r2SCAN meta-GGA predicts that Ga₄CO₄ [I4̄, #82] has an average electron effective mass of 0.26 m₀.

DFT-LDA predicts that InAl₂Se₃ [C2/m, #12] has an average electron effective mass of 0.28 m₀.

DFT (PBEsol) predicts that Ba₄SnSiO₈ [Pm, #6] has an average electron effective mass of 0.56 m₀.

DFT (PBEsol) predicts that Mg₃SnTe₄ [I4̄2m, #121] (remark: doubtful) has an average electron effective mass of 0.53 m₀.

DFT-LDA predicts that Pb₄SSeTe₂ [R3m, #160] has an average electron effective mass of 0.57 m₀.

mBJ gives BeHgGeSe₄ [I4̄, #82] an average electron effective mass of 0.18 m₀.

PBEsol+D3(BJ) gives TeSe3O8 [Ama2] an average electron effective mass of 0.68 m₀.

r2SCAN meta-GGA gives CsLi₂BiBr₆ [R3̄, #148] an average electron effective mass of 0.87 m₀.

r2SCAN meta-GGA predicts that TiSi₄C₅ [I4̄m2, #119] (remark: doubtful) has an average electron effective mass of 1.67 m₀.

DFT (PBEsol) predicts that K5AgO2S [P4/mmm] has an average electron effective mass of 0.59 m₀.

DFT (PBEsol) predicts that RbKMgO₂ [I4mm, #107] has an average electron effective mass of 0.41 m₀.

BLYP predicts that LiScO₂ [I4̄2d, #122] has an average electron effective mass of 1.05 m₀.

DFT (PBEsol) predicts that Mg₂Zn₅S₇ [R3m, #160] has an average electron effective mass of 0.19 m₀.

DFT-LDA predicts that Ag₂CdO₄ [I4₁/a, #88] has an average electron effective mass of 2.77 m₀.

r²SCAN+rVV10 predicts that K3MgCdBiO6 [C2] has an average electron effective mass of 0.42 m₀.

WC gives Ti₂Pd₂GeSi [R3m, #160] an average electron effective mass of 1.06 m₀.

DFT-LDA gives Al2PNbO8 [Cmmm] an average electron effective mass of 0.94 m₀.

PBEsol+D3(BJ) gives MgCdZn₂Te₃S [Cm, #8] an average electron effective mass of 0.13 m₀.

DFT-LDA predicts that InAl₄AsPSb₃ [Cm, #8] (remark: doubtful) has an average electron effective mass of 0.31 m₀.

TASK gives Li₂CuP [F4̄3m, #216] an average electron effective mass of 0.59 m₀.

DFT-LDA gives CsRbIn₂I₄ [C2, #5] (remark: doubtful) an average electron effective mass of 0.47 m₀.

r2SCAN meta-GGA predicts that Ag2SrGeCl6 [R3] has an average electron effective mass of 1.11 m₀.

DFT (PBEsol) predicts that NaYSeTe [R3m] has an average electron effective mass of 0.46 m₀.

r2SCAN meta-GGA gives Ba₂MgB₂S₆ [C2/m, #12] an average electron effective mass of 0.71 m₀.